Calculated properties

At the HSE06 level, Ga-site Ni in wurtzite gallium mononitride (minimum-energy configuration at every charge state) (remark: not checked against measurements) shows a lowest principal elastic dipole moment at charge 0 (positive sign: defect expands the lattice) of -0.9 eV, an intermediate eigenvalue of the elastic dipole tensor in charge state 0 (positive for lattice expansion) of -0.9 eV and a largest principal value of the elastic dipole tensor in charge state 0 (positive for lattice expansion) of -0.8 eV.
At the DD-r²SCAN level, the O–H complex (O_i–H_i) in hafnium(IV) oxide (HfO2) in #29 (minimum-energy configuration at every charge state) (remark: not checked against measurements) shows a lowest diagonal component of the elastic dipole tensor in its principal axes, for charge state -1 and a Fermi level at the valence band edge (positive if it swells the crystal) of 7.3 eV, an elastic dipole tensor, middle principal component, q = -1, EF at VBM, positive if the defect expands the lattice of 13.5 eV and a highest principal component of the elastic dipole tensor, P_max (charge state -1, Fermi level at the valence band maximum, positive for expansion of the host) of 20.1 eV.
At the PBEsol level, an In interstitial in diamond-cubic germanium (most stable configuration on the diffusion path) (remark: a rival form or path lies close; the same calculation in r2SCAN missed its lab check) shows a lowest diagonal component of the elastic dipole tensor in its principal axes, for charge state +1 and a Fermi level at the valence band edge (positive if it swells the crystal) of 10.8 eV, an elastic dipole tensor, middle principal component, q = +1, EF at VBM, positive if the defect expands the lattice of 10.8 eV and a highest principal component of the elastic dipole tensor, P_max (charge state +1, Fermi level at the valence band maximum, positive for expansion of the host) of 15.9 eV.
According to r2SCAN, the O–N complex (O_C–N_C) in diamond (carbon) (minimum-energy configuration at every charge state) has a lowest diagonal component of the elastic dipole tensor in its principal axes, for charge state -1 and a Fermi level at the valence band edge (positive if it swells the crystal) of -8.1 eV, an elastic dipole tensor, middle principal component, q = -1, EF at VBM, positive if the defect expands the lattice of 18.9 eV and a highest principal component of the elastic dipole tensor, P_max (charge state -1, Fermi level at the valence band maximum, positive for expansion of the host) of 27.3 eV.
According to DD-r²SCAN, an oxygen divacancy (Va_O–Va_O) in cassiterite (tin(IV) oxide) (minimum-energy configuration at every charge state) (remark: not checked against measurements) has a lowest diagonal component of the elastic dipole tensor in its principal axes, for charge state +2 and a Fermi level at the valence band edge (positive if it swells the crystal) of -7.5 eV, an elastic dipole tensor, middle principal component, q = +2, EF at VBM, positive if the defect expands the lattice of -1.7 eV and a highest principal component of the elastic dipole tensor, P_max (charge state +2, Fermi level at the valence band maximum, positive for expansion of the host) of 11.1 eV.
According to DD-r²SCAN, Zn-site Co in B4 zinc monoxide (minimum-energy configuration at every charge state) (remark: not checked against measurements) has a lowest diagonal component of the elastic dipole tensor in its principal axes, for charge state +1 and a Fermi level at the valence band edge (positive if it swells the crystal) of 0.2 eV, an elastic dipole tensor, middle principal component, q = +1, EF at VBM, positive if the defect expands the lattice of 1.0 eV and a highest principal component of the elastic dipole tensor, P_max (charge state +1, Fermi level at the valence band maximum, positive for expansion of the host) of 2.0 eV.
At the r2SCAN level, interstitial Ta in β-Si3N4 in P63/m (in its lowest form at each charge) (remark: the supercell may bias an open shell's anisotropy; not checked against measurements) shows a lowest diagonal component of the elastic dipole tensor in its principal axes, for charge state +2 and a Fermi level at the valence band edge (positive if it swells the crystal) of 4.6 eV, an elastic dipole tensor, middle principal component, q = +2, EF at VBM, positive if the defect expands the lattice of 7.2 eV and a highest principal component of the elastic dipole tensor, P_max (charge state +2, Fermi level at the valence band maximum, positive for expansion of the host) of 7.2 eV.
According to HSE06, a vacancy of O in hexagonal La2O3 in P-3m1 (in its lowest form at each charge) (remark: the supercell may bias an open shell's anisotropy; not checked against measurements) has a lowest diagonal component of the elastic dipole tensor in its principal axes, for charge state +1 and a Fermi level at the valence band edge (positive if it swells the crystal) of 2.6 eV, an elastic dipole tensor, middle principal component, q = +1, EF at VBM, positive if the defect expands the lattice of 4.5 eV and a highest principal component of the elastic dipole tensor, P_max (charge state +1, Fermi level at the valence band maximum, positive for expansion of the host) of 4.5 eV.
At the HSE06 level, Si-site Sb in sinoite (disilicon dinitride oxide) (minimum-energy configuration at every charge state) (remark: the supercell may bias an open shell's anisotropy; not checked against measurements) shows a lowest principal elastic dipole moment at charge 0 (positive sign: defect expands the lattice) of 3.2 eV, an intermediate eigenvalue of the elastic dipole tensor in charge state 0 (positive for lattice expansion) of 9.1 eV and a largest principal value of the elastic dipole tensor in charge state 0 (positive for lattice expansion) of 19.0 eV.
At the r2SCAN level, a zinc divacancy (Va_Zn–Va_Zn) in indium gallium zinc oxide (InGaZnO4) in #10 (cation-ordered structure, lowest-energy configuration for each charge state) (remark: the supercell may bias an open shell's anisotropy; not checked against measurements) shows a lowest diagonal component of the elastic dipole tensor in its principal axes, for charge state -1 and a Fermi level at the valence band edge (positive if it swells the crystal) of -8.8 eV, an elastic dipole tensor, middle principal component, q = -1, EF at VBM, positive if the defect expands the lattice of 4.0 eV and a highest principal component of the elastic dipole tensor, P_max (charge state -1, Fermi level at the valence band maximum, positive for expansion of the host) of 4.3 eV.
At the HSE06 level, interstitial Pt in diamond cubic Si in Fd-3m (in its lowest form at each charge) shows a lowest principal elastic dipole moment at charge 0 (positive sign: defect expands the lattice) of 7.6 eV, an intermediate eigenvalue of the elastic dipole tensor in charge state 0 (positive for lattice expansion) of 8.8 eV and a largest principal value of the elastic dipole tensor in charge state 0 (positive for lattice expansion) of 8.8 eV.
According to r2SCAN, Ge-site P in alpha-quartz germanium(IV) oxide (minimum-energy configuration at every charge state) (remark: not checked against measurements) has a lowest diagonal component of the elastic dipole tensor in its principal axes, for charge state +1 and a Fermi level at the valence band edge (positive if it swells the crystal) of -3.7 eV, an elastic dipole tensor, middle principal component, q = +1, EF at VBM, positive if the defect expands the lattice of -2.5 eV and a highest principal component of the elastic dipole tensor, P_max (charge state +1, Fermi level at the valence band maximum, positive for expansion of the host) of -1.6 eV.